According to r²SCAN+rVV10, TcBr3 [Pmmn] has an electron mass (along a) of 0.83 m_e, an electron mass (along c) of 5.5 m_e and an electron mass (along b) of 22 m_e. According to DFT (r2SCAN), CoNi15 [P4/mmm] has a field gradient Vzz (Co) of -1.52 ×10²¹ V/m², a field gradient's asymmetry (Co) of 0.00, a quadrupole coupling size (Co) of 15.5 MHz and a highest NQR line (Co) of 3.32 MHz. At the DFT (r2SCAN) level, TiIrZn2 [Pmmn] shows an elastic constant (C44) of 79.7 GPa, an elastic constant (C55) of 61.6 GPa and an elastic constant (C66) of 67.8 GPa. At the DFT (r2SCAN) level, WNi6Rh [I4/mmm] shows a shear modulus of 101 GPa, a Young's modulus of 265 GPa, a Poisson ratio of 0.32, a density of 11.5 g/cm³, a hydrostatic bulk modulus of 236 GPa and a universal anisotropy index of 1.3. According to DFT (r2SCAN), ZrTiBi [Cmcm] has a site moments (Zr) of 0.12 μB and a site moments (Ti) of 0.65 μB. At the DFT (r2SCAN) level, La3YCo [C2/m] shows a mean Bader charge (La) of 0.35 e, a mean Bader charge (Y) of 0.74 e and a mean Bader charge (Co) of -1.78 e. According to DFT (r2SCAN), TiV2Mo3B4 [Amm2] has an absorption of a small sphere in water (400 to 700 nm) of 11 μm²/μm³ and an absorption of a small sphere in water (700 to 1350 nm) of 4.1 μm²/μm³. At the DFT (r2SCAN) level, TiVCP [P-6m2] (remark: metallic, and in good metals electrons carry most of the heat) shows a bulk over shear modulus of 1.41, a longitudinal sound speed of 9.17 km/s, a transverse sound speed of 5.53 km/s, a mean sound speed of 6.11 km/s, a Debye temperature of 801 K and a minimum lattice thermal conductivity of 2.2 W/(m K). At the DFT (r2SCAN) level, AcNpN2F [P4/nmm] shows a net moment of 0.58 μB/atom. According to DFT (r2SCAN), the 193Ir Mössbauer spectrum of Ir2Pt [Immm] has an isomer shift against Ir metal (Ir) of -0.26 mm/s. At the DFT (r2SCAN) level, Ba2AgSi3 [Fmmm] shows a field gradient Vzz (Ag) of 18.8 ×10²¹ V/m² and a field gradient's asymmetry (Ag) of 0.07. According to DFT (r2SCAN), HfCoBC [P4/nmm] has a magnetisation of 0.029 T and a spin polarisation at Fermi level of -25 %. According to r²SCAN+U, VF3 [P21/c] has an electrons per atom (filled shells, V 3d) of 2.9, a band centre from the valence band top (filled shells, V 3d) of -2.69 eV, an electrons per atom (filled shells, F 2p) of 5.6 and a band centre from the valence band top (filled shells, F 2p) of -5.23 eV. At the r²SCAN+U level, FrNiNbO2F4 [C2] shows a net moment of 0.00 μB/atom. At the DFT (r2SCAN) level, La3MgAl2O9 [P-3m1] shows a width of hyperbolic range of 0.00 eV and a mean interband ε2 from 800 to 2500 nm of 2.0. According to DFT (r2SCAN), YPt2ZnGa [I-4m2] has a wavelength (dip in reflectance) of 490 nm and a reflectance (dip in reflectance) of 40 %. At the DFT (r2SCAN) level, SrCuCrS3 [P21/m] shows a volume of 19.1 Å³/atom. At the r²SCAN+rVV10 level, CH3NH3InI3 [Pm] shows an electrons per atom (filled shells, N 2p) of 3.6, a band centre from the Fermi level (filled shells, N 2p) of -10.01 eV, an electrons per atom (filled shells, H 1s) of 0.5, a band centre from the Fermi level (filled shells, H 1s) of -7.86 eV, an electrons per atom (filled shells, In 5s) of 1.4 and a band centre from the Fermi level (filled shells, In 5s) of -4.78 eV. At the r²SCAN+rVV10 level, AlCl4 [C2/m] shows an electron mass (at 2° from a) of 0.57 m_e and an electron mass (at 2° from the normal to the ab plane) of 12 m_e. At the DFT (r2SCAN) level, FeNi3Pt2 [Fmmm] shows a volume of 12.6 Å³/atom. At the DFT (r2SCAN) level, La4Ag3Si [P4/mmm] shows a colour CIELAB (L*) of 77, a colour CIELAB (a*) of -4, a colour CIELAB (b*) of 5 and a colour CIELAB (C*) of 7. According to r²SCAN+U, CaCo3(CO3)4 [P1] has a field gradient Vzz (Ca) of -1.83 ×10²¹ V/m², a field gradient's asymmetry (Ca) of 0.25, a quadrupole coupling size (Ca) of 1.80 MHz and a highest NQR line (Ca) of 0.384 MHz. According to r²SCAN+rVV10, MgTe [Pmmn] has an electrons per atom (filled shells, Te 5s) of 1.9, a band centre from the valence band top (filled shells, Te 5s) of -9.94 eV, an electrons per atom (filled shells, Te 5p) of 5.3 and a band centre from the valence band top (filled shells, Te 5p) of -1.41 eV. According to DFT (r2SCAN), La2PdAu3Ge4 [P-4m2] has a states at the Fermi level of 0.44 per eV per atom. According to DFT (r2SCAN), Y6PN2S3 [C2/m] has a mean Bader charge (Y) of 1.80 e, a mean Bader charge (P) of -2.00 e, a mean Bader charge (N) of -2.07 e and a mean Bader charge (S) of -1.55 e. At the r²SCAN+U+rVV10 level, CoUI6 [P-1] shows an electron density of states mass of 6.5 m_e, an effective density of conduction states at 300 K of 4.1e+20 per cm³, a distance to the next conduction band of its spin of 0.06 eV, a hole mass of 23 m_e, a hole density of states mass of 13 m_e and an effective density of valence states at 300 K of 1.2e+21 per cm³. According to r²SCAN+U, Sr3Co3O8 [Cm] has an other spins edge below the valence band top of 0.22 eV and an other spins edge above the conduction band bottom of 0.60 eV. According to hybrid DFT (HSE06), Rb2LiPbBr5 [Cmc21] has a calculated band gap of 3.83 eV. According to hybrid DFT (HSE06), C18H15N3O4 [P-1] has a calculated least direct gap of 3.42 eV and a calculated band gap with spin-orbit coupling of 3.42 eV. According to DFT (r2SCAN), Ba2Ni4Ga3Ge [P-4m2] has an absorption of a small sphere in water (400 to 700 nm) of 28 μm²/μm³ and an absorption of a small sphere in water (700 to 1350 nm) of 6.0 μm²/μm³. According to DFT (r2SCAN), Pd2Pt4Cu3 [P3m1] has an energy of formation of -0.06 eV/atom. At the DFT (r2SCAN) level, FrBi(SeO4)2 [R-3] shows a hole mass (in the ab plane) of 7.0 m_e and a hole mass (along c) of 13 m_e.